First-principles data

We ran r²SCAN+U on Ag4 Cu2 F9 (space group C2/c) and found that its PDOS(EF) of silver 4d orbitals per eV per atom of Ag is 0.86, its PDOS(EF) of copper 3d orbitals per eV per atom of Cu is 0.066 and its PDOS(EF) of fluorine 2p orbitals per eV per atom of F is 0.15.

When FeRh2 (space group P-3m1) is calculated with r2SCAN meta-GGA, the PDOS(EF) of iron 3d orbitals per eV per atom of Fe is 0.71 and the PDOS(EF) of rhodium 4d orbitals per eV per atom of Rh is 1.20.

We ran r2SCAN meta-GGA on Co2 Hf2 Ir1 (space group P4/mbm) and found that its PDOS(EF) of hafnium 5d orbitals per eV per atom of Hf is 0.73, its PDOS(EF) of cobalt 3d orbitals per eV per atom of Co is 0.56 and its PDOS(EF) of iridium 5d orbitals per eV per atom of Ir is 0.38.

When Mn3 Rh4 Ta1 (space group P4/mmm) is calculated with r2SCAN meta-GGA, the PDOS(EF) of tantalum 5d orbitals per eV per atom of Ta is 0.30, the PDOS(EF) of manganese 3d orbitals per eV per atom of Mn is 0.10 and the PDOS(EF) of rhodium 4d orbitals per eV per atom of Rh is 0.13.

When Be2 Cd1 Zr2 (space group Cmmm) is calculated with r2SCAN meta-GGA, the PDOS(EF) of zirconium 4d orbitals per eV per atom of Zr is 0.80 and the PDOS(EF) of cadmium 4d orbitals per eV per atom of Cd is 0.018.

When Au13 Mg3 (space group P4mm) is calculated with r2SCAN meta-GGA, the PDOS(EF) of gold 5d orbitals per eV per atom of Au is 0.071.

We ran r²SCAN+rVV10 on As2 Ge1 Te3 Y6 (space group C2/m) and found that its PDOS(EF) of tellurium 5p orbitals per eV per atom of Te is 0.076.

We ran r2SCAN meta-GGA on Zr3Si (space group P42/n) and found that its PDOS(EF) of zirconium 4d orbitals per eV per atom of Zr is 1.13 and its PDOS(EF) of silicon 3p orbitals per eV per atom of Si is 0.19.

When Al2 Sc1 Zn2 (space group I4/mmm) is calculated with r2SCAN meta-GGA, the PDOS(EF) of scandium 3d orbitals per eV per atom of Sc is 0.74, the PDOS(EF) of zinc 3d orbitals per eV per atom of Zn is 0.011 and the PDOS(EF) of aluminum 3p orbitals per eV per atom of Al is 0.13.

We ran r2SCAN meta-GGA on Pt6 Ru1 Zn1 (space group P4/mmm) and found that its PDOS(EF) of ruthenium 4d orbitals per eV per atom of Ru is 1.13, its PDOS(EF) of platinum 5d orbitals per eV per atom of Pt is 0.76 and its PDOS(EF) of zinc 3d orbitals per eV per atom of Zn is 0.007.

When As1 S1 Sn4 Te2 (space group P2/m) is calculated with r²SCAN+rVV10, the PDOS(EF) of sulfur 3p orbitals per eV per atom of S is 0.18.

When Ni1 Ti2 (space group Fd-3m) is calculated with r2SCAN meta-GGA, the PDOS(EF) of titanium 3d orbitals per eV per atom of Ti is 1.18 and the PDOS(EF) of nickel 3d orbitals per eV per atom of Ni is 0.48.

When Ca1 Ge1 Ru1 (space group P4/nmm) is calculated with r2SCAN meta-GGA, the PDOS(EF) of calcium 3d orbitals per eV per atom of Ca is 0.14, the PDOS(EF) of ruthenium 4d orbitals per eV per atom of Ru is 0.48, the PDOS(EF) of germanium 4s orbitals per eV per atom of Ge is 0.016 and the PDOS(EF) of germanium 4p orbitals per eV per atom of Ge is 0.27.

We ran r2SCAN meta-GGA on CoRhGa2 (space group P4/mmm) and found that its PDOS(EF) of cobalt 3d orbitals per eV per atom of Co is 0.47, its PDOS(EF) of rhodium 4d orbitals per eV per atom of Rh is 0.52, its PDOS(EF) of gallium 4s orbitals per eV per atom of Ga is 0.015 and its PDOS(EF) of gallium 4p orbitals per eV per atom of Ga is 0.14.

When Pt1 Rh5 Zr2 (space group Pbam) is calculated with r2SCAN meta-GGA, the PDOS(EF) of zirconium 4d orbitals per eV per atom of Zr is 0.40, the PDOS(EF) of rhodium 4d orbitals per eV per atom of Rh is 0.63 and the PDOS(EF) of platinum 5d orbitals per eV per atom of Pt is 0.33.

We ran r2SCAN meta-GGA on Au7 Bi2 (space group R-3m) and found that its PDOS(EF) of gold 5d orbitals per eV per atom of Au is 0.043, its PDOS(EF) of bismuth 6s orbitals per eV per atom of Bi is 0.007 and its PDOS(EF) of bismuth 6p orbitals per eV per atom of Bi is 0.35.